Simulation summary

Within SOGGA, a free-standing 2D crystal of ordered WSe1.5Te0.5 (Pm) (2-layer stack) (remark: doubtful) is found to have a work function of 4.98 eV. The (100) face of Ga5 Mo1 Sc2 (I4mm) (film 15.3 angstroms in thickness) was studied in DFT-r2SCAN, where its mean distance to the nearest neighbour equals 2.629 Å, its distance between the film's outermost nuclei equals 14.79 Å and its shortest distance between two atoms equals 2.495 Å. Bromine replacing iron (site 1 of 2) in FeSi2 (iron disilicide) (Cmce) (4.17% Br-doped) was studied in DFT-r2SCAN, where its lattice constant a equals 9.977 Å, its lattice constant b equals 7.741 Å, its lattice constant c equals 7.803 Å, its mean distance from the doped site to its 8 nearest neighbours equals 2.575 Å and its change in volume per atom equals 2.768 %. Pb4 S4 Se1 Sn1 (Cm) was studied in DFT-PBEsol, where its formation energy equals -0.53 eV/atom. Pt4 Rh1 Ta5 (P4/mmm) was studied in DFT-r2SCAN, where its density of states within about 0.4 eV of the Fermi level equals 0.596 states/eV per atom. B2 Mo1 Ni1 (Pnma) was studied in DFT-PBEsol, where its density of states within about 0.4 eV of the Fermi level equals 0.283 states/eV per atom, its shear modulus (Hill average) equals 161.8 GPa, its Young's modulus (Hill average) equals 407.8 GPa, its Poisson's ratio (Hill average) equals 0.260, its longitudinal speed of sound in a polycrystal equals 7.889 km/s and its transverse speed of sound in a polycrystal equals 4.493 km/s. Within PBEsol+DMFT, tungsten replacing vanadium in Hf2 N3 V1 (P-3m1) (1 of 4 replaced) is found to have a largest lasting moment of a d shell in the paramagnet of 1.855 μB and a largest instantaneous moment of a d shell of 2.365 μB. Within DFT-PBEsol, La2Sb (I4/mmm) is found to have a density of states within about 0.2 eV of the Fermi level of 1.379 states/eV per atom. Within HISS, a thin (100)-oriented layer of Ir2 Si2 Sr1 (thickness: approx. 8 Å, indexing: ordered cell, substitution: Co for outermost Ir) is found to have a density of states within about 0.2 eV of the Fermi level of 0.458 states/eV per atom. The (10-10) face of Ga3 Ni1 Rh2 Zr3 (P-62m) (film 12.3 angstroms in thickness) was studied in DFT-r2SCAN, where its density of states within about 0.2 eV of the Fermi level equals 0.582 states/eV per atom. Within DFT-PBEsol, the (010) face of Te (tellurium) (P212121) (film 4.2 angstroms in thickness) is found to have a mean distance to the nearest neighbour of 2.743 Å, a distance between the film's outermost nuclei of 2.446 Å and a shortest distance between two atoms of 2.742 Å. The (11-20) face of Ag1 Cu2 Ni1 (R-3m) (film 3.9 angstroms in thickness) was studied in DFT-PBEsol, where its density of states within about 0.2 eV of the Fermi level equals 0.657 states/eV per atom, its spin polarisation near the Fermi level equals -41.04 % and its largest spin moment on one atom equals 0.586 μB.